Computed values

Compound & Symmetry & Theory & Remark & Result \\
\hline
In1 N3 Sc1 Y1 & Imm2, #44 & PBE & - & Debye temperature from elastic wave velocities 552.4 K \\
HfTaGe2 & P4/mmm & rSCAN & doubtful: it includes the strain energy of another functional's geometry & formation enthalpy -0.3 eV per atom \\
Cu2 O2 Pt1 & C2/c, #15 & PBEsol & - & Pt-site bond length averaged over the 4 nearest neighbours 2.340 angstrom \\
Ga2S2Se & Imm2 & PBE & - & a-axis lattice constant 3.751 angstrom; lattice parameter b 11.63 angstrom; lattice constant c 5.497 angstrom; ρ$_{calc}$ 3.912 g/cm3; mean distance to the closest neighbouring atom 2.365 angstrom; minimum distance from Ga to its nearest neighbors 2.363 angstrom \\